Ag7Pd2 [P-62m, #189], neutral Pd antisite on the Ag site (PdAg) (13-fold site), 27 atoms per supercell | DFT-r2SCAN | average outward relaxation of the first-neighbor shell around the defect: -0.014 Å | maximum host-atom displacement: 0.022 Å
TaNi [P4/mmm], neutral Ta vacancy, 32-atom cell | DFT-r2SCAN | average outward relaxation of the first-neighbor shell around the defect: -0.065 Å | maximum host-atom displacement: 0.190 Å
CuGa4InO8 [F-43m, #216], neutral In antisite on the Ga site (InGa), 28 atoms per supercell | DFT-r2SCAN | average outward relaxation of the first-neighbor shell around the defect: 0.136 Å | maximum host-atom displacement: 0.181 Å
As2La6S3Se [C2/m, #12], neutral S antisite on the As site (SAs), 36 atoms per supercell | DFT-r2SCAN | average outward relaxation of the first-neighbor shell around the defect: -0.019 Å | maximum host-atom displacement: 0.027 Å
In2Mg6N [Fm-3m, #225], neutral In antisite on the N site (InN), 72 atoms per supercell | DFT-r2SCAN | average outward relaxation of the first-neighbor shell around the defect: 0.517 Å | maximum host-atom displacement: 0.517 Å
Ag2Cu3NiSn2 [Pmm2, #25], neutral Ni antisite on the Cu site (NiCu) (next to 4 Ag, 4 Cu and 4 Sn), 32 atoms per supercell | DFT-r2SCAN | average outward relaxation of the first-neighbor shell around the defect: -0.007 Å | maximum host-atom displacement: 0.150 Å
Ga5Al2As7 [Imm2], neutral Al vacancy, 28-atom cell | DFT-r2SCAN | average outward relaxation of the first-neighbor shell around the defect: -0.179 Å | maximum host-atom displacement: 0.283 Å
Cl2H3Rb5 [C2/m, #12], neutral Cl monovacancy (VCl), 30 atoms per supercell | DFT-r2SCAN | average outward relaxation of the first-neighbor shell around the defect: 0.048 Å | maximum host-atom displacement: 0.054 Å
SnGe5 [Pmm2], neutral Ge vacancy (site 7 of 7), 24-atom cell | DFT-r2SCAN | average outward relaxation of the first-neighbor shell around the defect: -0.348 Å | maximum host-atom displacement: 0.421 Å
Al7P4Sb3 [R3, #146], neutral Sb monovacancy (VSb), 42 atoms per supercell | DFT-r2SCAN | average outward relaxation of the first-neighbor shell around the defect: -0.305 Å | maximum host-atom displacement: 0.558 Å
MgO4Y2 [Imma, #74], neutral Mg monovacancy (VMg), 28 atoms per supercell | DFT-r2SCAN (remark: doubtful: the cell, or its vacuum, may be too small for this result) | average outward relaxation of the first-neighbor shell around the defect: 0.364 Å | maximum host-atom displacement: 0.464 Å
Ba2GaSi3 [Fmmm, #69], neutral Ga monovacancy (VGa), 24 atoms per supercell | DFT-r2SCAN | average outward relaxation of the first-neighbor shell around the defect: -0.038 Å | maximum host-atom displacement: 0.106 Å
CoPdSi [P4/nmm, #129], neutral Pd monovacancy (VPd), 24 atoms per supercell | DFT-r2SCAN | average outward relaxation of the first-neighbor shell around the defect: -0.019 Å | maximum host-atom displacement: 0.048 Å
La8Pt2Ru3 [P-1, #2], neutral Ru monovacancy (VRu) (7-fold site), 26 atoms per supercell | DFT-r2SCAN | average outward relaxation of the first-neighbor shell around the defect: 0.015 Å | maximum host-atom displacement: 0.296 Å
Co5NiS8 [I-4m2, #119], neutral Ni antisite on the S site (NiS) (next to 3 Co and 1 Ni), 28 atoms per supercell | DFT-r2SCAN | average outward relaxation of the first-neighbor shell around the defect: 0.114 Å | maximum host-atom displacement: 0.264 Å
AgPtSc [P4/nmm, #129], neutral Ag monovacancy (VAg), 24 atoms per supercell | DFT-r2SCAN | average outward relaxation of the first-neighbor shell around the defect: -0.059 Å | maximum host-atom displacement: 0.151 Å
At2Cl2Cs2Pb [I4/mmm, #139], neutral At antisite on the Cl site (AtCl), 35 atoms per supercell | DFT-r2SCAN | average outward relaxation of the first-neighbor shell around the defect: 0.254 Å | maximum host-atom displacement: 0.254 Å
AgCuHgGeSe4 [I-4], neutral Ag-on-Ge antisite, 32-atom cell | DFT-r2SCAN | average outward relaxation of the first-neighbor shell around the defect: 0.129 Å | maximum host-atom displacement: 0.296 Å
CuInHf2O6 [R3], neutral In vacancy, 40-atom cell | r2SCAN+D3(BJ) | average outward relaxation of the first-neighbor shell around the defect: 0.136 Å | maximum host-atom displacement: 0.999 Å
AuS2Sb [P-1, #2], neutral Sb antisite on the S site (SbS) (2-fold site), 32 atoms per supercell | DFT-PBEsol | average outward relaxation of the first-neighbor shell around the defect: 0.058 Å | maximum host-atom displacement: 0.478 Å
InAl5Sb6 [P3m1], neutral Sb vacancy (site 4 of 6), 48-atom cell | DFT-r2SCAN | average outward relaxation of the first-neighbor shell around the defect: -0.250 Å | maximum host-atom displacement: 0.833 Å
CuGeSiTi [P4/nmm, #129], neutral Cu antisite on the Si site (CuSi), 32 atoms per supercell | DFT-r2SCAN | average outward relaxation of the first-neighbor shell around the defect: 0.021 Å | maximum host-atom displacement: 0.082 Å
fluorite plutonia, neutral O monovacancy (VO), 24 atoms per supercell | DFT-PBEsol | average outward relaxation of the first-neighbor shell around the defect: 0.060 Å | maximum host-atom displacement: 0.124 Å
MoMn2Co [Fm-3m], neutral Co-on-Mn antisite, 32-atom cell | DFT-PBEsol (remark: doubtful) | average outward relaxation of the first-neighbor shell around the defect: 0.004 Å | maximum host-atom displacement: 0.015 Å
AuSbSn [F-43m, #216], neutral Sn antisite on the Au site (SnAu), 24 atoms per supercell | DFT-r2SCAN | average outward relaxation of the first-neighbor shell around the defect: 0.128 Å | maximum host-atom displacement: 0.147 Å
AlAu3Ca2Zn4 [P-4m2, #115], neutral Al antisite on the Au site (AlAu) (8-fold site), 30 atoms per supercell | DFT-r2SCAN | average outward relaxation of the first-neighbor shell around the defect: -0.004 Å | maximum host-atom displacement: 0.049 Å
Al2GaLa5 [I4/mcm, #140], neutral La monovacancy (VLa) (6-fold site), 32 atoms per supercell | DFT-r2SCAN | average outward relaxation of the first-neighbor shell around the defect: -0.011 Å | maximum host-atom displacement: 0.666 Å
Ga5InSb6 [P3m1, #156], neutral In antisite on the Ga site (InGa) (site 1 of 5), 48 atoms per supercell | DFT-r2SCAN | average outward relaxation of the first-neighbor shell around the defect: 0.117 Å | maximum host-atom displacement: 0.181 Å
Pd3Se4 [R-3m], neutral Se-on-Pd antisite (next to 6 Se), 28-atom cell | r2SCAN+rVV10 | average outward relaxation of the first-neighbor shell around the defect: 0.132 Å | maximum host-atom displacement: 0.133 Å
Ti3TaC2 [P63/mmc], neutral Ta-on-Ti antisite (6-fold site), 48-atom cell | DFT-r2SCAN | average outward relaxation of the first-neighbor shell around the defect: 0.015 Å | maximum host-atom displacement: 0.024 Å
HfSeTe [C2/m, #12], neutral Te monovacancy (VTe), 36 atoms per supercell | r2SCAN+D3(BJ) | average outward relaxation of the first-neighbor shell around the defect: 0.347 Å | maximum host-atom displacement: 0.368 Å
Ag2Si2Sr [I4/mmm, #139], neutral Sr monovacancy (VSr), 25 atoms per supercell | DFT-r2SCAN | average outward relaxation of the first-neighbor shell around the defect: -0.025 Å | maximum host-atom displacement: 0.045 Å